First-principles data

Compound  Symmetry  System  measured  Functional  Remark  Result
Li2ScTaRh4  R-3m, No. 166  -  -  DFT-PBEsol  doubtful: it includes the strain energy of another functional's geometry  formation enthalpy -0.5 eV/atom
BaCuGaP2  I-4m2  -  -  DFT-PBEsol  -  cell parameter a 3.892 Å; c 13.01 Å; D_calc 5.603 g/cm3; ⟨dNN⟩ 2.599 Å; shortest Ga nearest-neighbour distance 2.426 Å; maximum first-shell bond length around gallium 2.426 Å
YScTe2  R-3m, No. 166  -  -  SevenNet-0 (machine-learned potential)  -  incompressibility 58 GPa
CuZr  Cm, No. 8  -  -  DFT-PBE  -  DOS within ~0.2 eV of EF 0.992 states/eV per atom
ZrTi2N3  P-3m1, No. 164  -1.5% equibiaxial strain in (0001)  -  DFT-PBE  -  DOS within ~0.2 eV of EF 0.353 states/eV per atom
ordered Bi2Se0.5S2.5  P21/m, No. 11  -  -  DFT-PBEsol  doubtful  average electronic part of the relative permittivity 16.02; n∞ (orientational average) 4.003
Ti3AuC  Pm-3m, No. 221  -  -  rSCAN  -  volume per atom 14 A^3/atom
Cr2Te3  R-3  +2.4% uniaxial strain along [0001]  unstrained Cr2Te3 (P-31c): ordered moment = 2.1 μB (for Cr, neutron diffraction)  DFT (LDA)  -  maximum local spin moment 2.510 Bohr magnetons; E(ε) − E(0) 1.844 meV/atom; uniaxial stress σ (positive in tension) 1.165 GPa
Ti5MoN6  C2/m, No. 12  -  -  WC  -  calculated band gap 0.0 eV
anatase TiO2  I41/amd  -2.4% uniaxial strain along [001]  -  PET-MAD-S 1.6 (machine-learned potential)  -  E(ε) − E(0) 2.502 meV/atom; uniaxial stress σ (positive in tension) -2.924 GPa
BaCaMgTeO6  F-43m, No. 216  -  -  DFT-PBE  -  formation enthalpy -2.2 eV/atom
CoNi3Si8  Pm-3m  -0.5% biaxial strain in the (001) plane  -  GFN1-xTB (tight binding)  -  E(ε) − E(0) 0.132 meV/atom; average in-plane stress (tensile positive) -0.320 GPa
ordered SbTe0.5Se0.5  P3m1, No. 156  -  -  DFT (LDA)  doubtful: it includes the strain energy of another functional's geometry  formation enthalpy -0.1 eV/atom
Ag12Sn3Sb  Pmm2, No. 25  uniaxial strain ∥ [001]: +1.6%  -  DFT (r2SCAN)  -  DOS within ~0.4 eV of EF 0.253 states/eV per atom; E(ε) − E(0) 0.847 meV/atom; uniaxial stress σ (positive in tension) 0.868 GPa
ordered Ge0.5Si0.5C  P-6m2, No. 187  uniaxial strain ∥ [0001]: +1%  -  HSE06@PBE  -  calculated Eg (direct) 2.339 eV
BiSb  P4/mmm, No. 123  -  -  DFT-PBEsol  -  DOS within ~0.2 eV of EF 0.535 states/eV per atom; avg. Fermi velocity vF 14.09 10⁵ m/s